1. C16H13N3O2 in No. 2: r2SCAN+rVV10 N 2p orbital occupancy per atom 2.9, occupied N 2p band center relative to the valence band maximum -4.65 eV
2. Sr2Mn3Sb2O2 in I4/mmm: r2SCAN O 2p orbital occupancy per atom 5.3, EF-referenced center of mass of the occupied O 2p partial DOS -4.60 eV
3. BiSnF7 in No. 14: r2SCAN electron effective mass me* along the b direction 0.74 m_e, electron effective mass at 20° from the a axis 0.91 m_e, electron effective mass me* at 20° from the (001) normal 2.3 m_e
4. In3SbS2 in Pmn21: r2SCAN+rVV10 EF-referenced center of mass of the occupied Sb 5p partial DOS -3.22 eV, S 3p orbital occupancy per atom 4.6, EF-referenced center of mass of the occupied S 3p partial DOS -3.84 eV
5. Co2Sn13 in No. 2: r2SCAN average volume per atom 26 Å^3/atom
6. Cu2HgGeTeSe3 in No. 8: r2SCAN+rVV10 EF-referenced center of mass of the occupied Se 4p partial DOS -3.82 eV
7. WFeNiIr in No. 119: r2SCAN volume-normalized absorption cross section of a small nanosphere in water (400–700 nm) 8.2 μm²/μm³, volume-normalized absorption cross section of a small nanosphere in water (700–1350 nm) 3.2 μm²/μm³
8. Ba2CeNbO6 in I4/m: r2SCAN+U mean atoms-in-molecules (AIM) basin volume for Ba 23.6 Å^3, mean atoms-in-molecules (AIM) basin volume for Ce 17.0 Å^3, mean atoms-in-molecules (AIM) basin volume for Nb 8.9 Å^3, mean atoms-in-molecules (AIM) basin volume for O 14.4 Å^3
9. ZrNbO4 in No. 109: r2SCAN average net Bader charge per Zr atom 2.67 e, average net Bader charge per Nb atom 2.56 e, average net Bader charge per O atom -1.31 e
10. Ba2PtAs2 in C2/m: r2SCAN+rVV10 optical dielectric constant (real part, 633 nm) 5.4, Im(ε) at 633 nm 10
11. Y5HfAs6 in C2/m: r2SCAN dNN(Hf–As) 2.77 Å, dNN(Y–As) 2.87 Å
12. full-Heusler Co2CrIn: r2SCAN average volume per atom 14 Å^3/atom
13. C10H14ClN3O2 in No. 9: r2SCAN+rVV10 C 2p orbital occupancy per atom 2.7, occupied C 2p band center relative to the valence band maximum -5.22 eV, H 1s orbital occupancy per atom 0.6, occupied H 1s band center relative to the valence band maximum -6.48 eV, O 2p orbital occupancy per atom 5.0, occupied O 2p band center relative to the valence band maximum -4.15 eV
14. YAuGa in No. 12: r2SCAN ρλ figure of merit along the worst transport axis 24.9 ×10⁻¹⁶ Ω m²
15. C16H14Cl2N2O2 in No. 2: r2SCAN+rVV10 B0 15 GPa
16. In3ZrS6 in No. 11: HSE06 computed Eg^SOC 0.00 eV